According to r2SCAN meta-GGA, CoGa$_4$N$_5$ (P3m1, #156) has a shear modulus of 99 GPa and a Young's modulus of elasticity of 253 GPa.
At the Boltzmann equation in the hybrid HSE06 level, MgZn$_3$O$_4$ (Pm$\bar{3}$m, #221) (temperature: 300) shows a direction-averaged lattice thermal conductivity κ$_{lat}$ at 300 K from the HSE06 phonon BTE of 12.43 W/(m K), a lowest directional lattice thermal conductivity at 300 K from the Boltzmann transport equation with HSE06 of 12.43 W/(m K), a max-to-min anisotropy ratio of the phonon thermal conductivity at 300 K from HSE06 BTE calculations of 1.00, a HSE06-BTE average phonon linewidth normalized by frequency at 300 K of 4.20 % and a wave-like tunneling fraction of κ$_L$ at 300 K from the Boltzmann transport equation with HSE06 of 5.00 %.
At the r2SCAN meta-GGA level, Mo$_2$CH (P$\bar{3}$m1, #164) shows a mass density of 8.79 g cm⁻³, a formation energy with respect to competing phases of 201 meV atom⁻¹, a cohesive energy of the solid of 5.26 eV/atom and an electronic density of states at the Fermi level N(E$_F$) of 0.55 per eV per atom.
According to r2SCAN meta-GGA, Zn(OH)2·H2O (P31c) has a static dielectric constant κ of 5.
According to r²SCAN+rVV10, CdCr2Te3 (I-4m2) has a shear modulus of 6 GPa and a Young's modulus of elasticity of 16 GPa.
At the HSE06 hybrid DFT level, CaNiCo$_2$O$_6$ (P$\bar{3}$1m, #162) (temperature: 300) shows a κ$_L$ along the highest-κ$_L$ direction (BTE, HSE06, 300 K) of 53.45 W/(m K), a direction-averaged LTC in the isotopically pure limit at 300 K (phonon BTE at the HSE06 level) of 39.79 W/(m K), a 4-phonon scattering normalised by total scattering for heat-transporting modes at 300 K (phonon Boltzmann equation, HSE06 hybrid DFT) of 4.7 %, a phonon mean free path at 50% cumulative lattice thermal conductivity at 300 K (BTE, HSE06) of 52.2 nm, a lattice thermal conductivity along the a axis at 300 K from the Boltzmann transport equation with HSE06 of 53.45 W/(m K) and a HSE06 phonon thermal conductivity in the b direction at 300 K from Boltzmann transport theory of 53.45 W/(m K).
According to r2SCAN meta-GGA, the Ga$_2$Se$_5$ (110) surface (I4/m, #87) (remark: may be polar) has a specific surface energy of 0.5 J/m^2.
At the HSE06 with spin-orbit coupling level, wurtzite NH$_4$F shows a HSE06 Rashba fraction of the CBM spin texture of 0.00 %.
At the r²SCAN+DMFT at 600 K with a fixed double counting level, tetragonal Co2ErB2 (I4/mmm, tetragonal) (double counting: fixed, bands: r2scan, kelvin: 600, wavelength: 5000) (remark: 4f levels left out) shows a paramagnetic gap from the DMFT optics calculation of 0.0 eV, a DMFT-calculated reflectivity R at λ = 5000 nm of 94 %, an α$_{DMFT}$(λ = 5000 nm) of 40.2 per μm, a DMFT optical conductivity integrated up to 0.5 eV, normalized to the band-structure value of 93 %, an α$_{sol}$ (flat surface, DMFT) of 45 % and a light transmittance τ$_v$ (metal film, thickness 10 nm, DMFT) of 31 %.
According to r²SCAN+DMFT at 600 K with no U on the anions and a fixed double counting, paramagnetic, from the conductivity under 0.5 eV, Fe$_9$Al$_3$S$_{16}$ (P$\bar{4}$m2, #115) (double counting: fixed, bands: r2scan, kelvin: 600, wavelength: 5000) has a ħω_p (DMFT, σ(ω) integrated from 0 to 0.5 eV) of 2.06 eV.
At the r²SCAN+U level, CrHfSbO$_6$ (P$\bar{3}$1c, #163) shows a calculated dE_g/d ln V of -1.37 eV, a band gap pressure coefficient of 6.3 meV per GPa, a calculated change in the minimum direct gap per unit volumetric strain of -1.39 eV and a relative increase in magnetic moments upon 1% volume expansion of 0.16 %.
At the r2SCAN meta-GGA level, Tl$_2$CuBrCl$_2$ (Cmmm, #65) shows an enthalpy of formation of -0.9 eV/atom.
According to r2SCAN meta-GGA, MgMn4S5 (R-3m) has a shear modulus of 49 GPa and a Young's modulus of elasticity of 123 GPa.
According to r2SCAN meta-GGA, SrCa(O2)2 (C2/m) has an average volume per atom of 13 Å³/atom.
At the AMSET without the carriers' screening of phonons (r²SCAN's bands fitted to HSE06's, with spin-orbit coupling) level, α-SnWO$_4$ (temperature: 900, bands: hse06, carriers: electrons, doping: 19) shows a S (AMSET, n$_e$ = 10¹⁹ cm⁻³, T = 900 K) of -509 uV/K, an AMSET-calculated power factor (PF) at 900 K, maximised over electron concentration of 3.2 μW/(cm K²), a (S²σ)_max along the best-performing axis (n-type, T = 900 K, AMSET) of 6.2 μW/(cm K²), a best-to-worst-axis S²σ ratio at 900 K from AMSET, at the electron concentration that maximizes the best-axis S²σ of 50.1 and a ZT at optimal n-type doping (T = 900 K, assumed κ$_L$) of 0.25.
According to r2SCAN meta-GGA, HgGa$_2$SiAs$_4$ (I$\bar{4}$2m, #121) has an average volume per atom of 23 Å³/atom.